First-principles data

Q: What does DD-r²SCAN give for an O monovacancy (VO) in α-SnO in P4/nmm, #129 (total spin moment of 1 μB in the +1 charge state and 0 μB in the 0 charge state) (remark: one charge is never the lowest (negative U); such values missed their lab check)?
A: The E_em for electron capture at q = +1 (vertical, if radiative) is 0.22 eV and the Franck-Condon photoionization energy for hole release from charge +1 is 0.84 eV.

Task: estimate the r²SCAN+rVV10 result for wurtzite-type Al0.75Sc0.25N with calcium substituted on 2.08% and silicon on 2.08% of the cation sites (zero stress, single Al34Sc12SiCaN48 SQS, homogeneous polarization switching via the nonpolar h-BN-like phase).
Answer: transition-state volume per cation 21.57 Å^3, lattice parameter ratio c/a of the transition-state structure 1.290 and calculated E_g (at the transition state) 2.37 eV

Task: estimate the RPBE//r²SCAN+rVV10 result for the reaction CuBr* → Cu vacancy + CuBr(g) at a top Cu atom (originally bonded to 3 Cl) on CuCl (110) surface (cell area 1.60 nm²) (remark: not checked against measurements; the whole slab distorted, so it may not be the real surface).
Answer: energy cost of releasing the etch product from the surface into the gas phase 1.59 eV

Task: estimate the HSE06 ΔSCF on r²SCAN geometries result for a Ga atom (neighbours O at 1.89, 1.93, 2.02 and 2.06 Å; H at 1.60 Å; nearest metal In at 3.05 Å; 1.6 Å from the defect) at an O vacancy holding one H (charge +1; as H on metal; the missing O was bonded to 2 Ga; nearest metals Ga at 1.8 Å, Ga at 2.4 Å, Zn at 2.7 Å, Ga at 2.9 Å and Zn at 3.0 Å) in amorphous In-Ga-Zn oxide (In:Ga:Zn = 1:4:1) (remark: not checked against measurements; a learned potential made the glass; without the cell's charged background, about 0.2 eV higher per unit of positive charge).
Answer: Ga 2p core-level shift (CLS) from the mean Ga binding energy in the pristine film -0.04 eV

Task: estimate the HSE06 on r²SCAN geometries result for MgZnO2 (Pmc21) with W on 12.5% of the Mg sites (2.6×10²¹ cm⁻³) (ordered alloy, periodic array of neutral dopants, at the undoped r2SCAN lattice, no spin-orbit coupling) (remark: not checked against measurements; the host is distorted throughout the cell).
Answer: average energy of the lowest minority-spin W d-like level in the conduction band referenced to the VBM 6.18 eV, bottom of the lowest minority-spin W d level in the conduction band, above the valence band edge 4.96 eV, top of the lowest tungsten d level, minority spin, in the conduction band, above the valence band edge 7.10 eV, occupancy of the lowest W d level in the conduction band, minority spin 0.0 % and PDOS weight on W of the lowest minority-spin W-d conduction-band level 54 %

Task: estimate the HSE06-D3(BJ)//r²SCAN+rVV10 result for the reaction InCH3(g) + H* → InH(CH3)* (insertion in a surface bond) at a surface N atom on H-covered AlN(000-1) (H on three top atoms in four, 1.00 nm² cell) (remark: not checked against measurements).
Answer: energy barrier relative to the adsorbed reactants 1.63 eV, E(TS) − E(separated reactants) 0.29 eV and barrier ΔE‡ to the back reaction 1.35 eV

Q: What does HSE06 hybrid DFT give for the Ta-La pair (TaHf–LaHf) in ordered Hf0.5Zr0.5O2 in Pc, #7 (polar orthorhombic phase, Hf and Zr in alternate (001) planes, charge +1, spin 1/2, about C1 symmetry, nucleus: O with 1 O at 2.08 Å, 1 Hf at 2.10 Å, 1 Zr at 2.10 Å and 1 La at 2.32 Å, with the most spin) (remark: a lower, rearranged state exists)?
A: The Fermi contact hyperfine coupling a_iso of ¹⁷O is -59.4 MHz, the ¹⁷O anisotropic hfi parameter (A∥ − a)/2 is -86.1 MHz, the ¹⁷O quadrupole coupling constant is -8.94 MHz, the nuclear quadrupole coupling asymmetry η is 0.38, the ∫(ρ↑ − ρ↓) dV over the atom's Voronoi cell is 0.523 electrons and the net s-electron spin within the atom's projector augmented-wave sphere is 0.011 electrons.

Task: estimate the HSE06 on r²SCAN geometries result for an O atom (bonded to 1 In, 2 Ga and 1 Zn; 2.59 Å from the defect) at interstitial H (charge +1; as a hydroxyl; nearest metals Zn at 2.3 Å, Zn at 2.4 Å, Ga at 2.4 Å, Ga at 2.5 Å and In at 3.0 Å) in amorphous In-Ga-Zn oxide (In:Ga:Zn = 2:3:1) (remark: such values missed their lab check; a learned potential made the glass).
Answer: ¹⁷O quadrupole coupling C_Q (eQV_zz/h) 1.94 MHz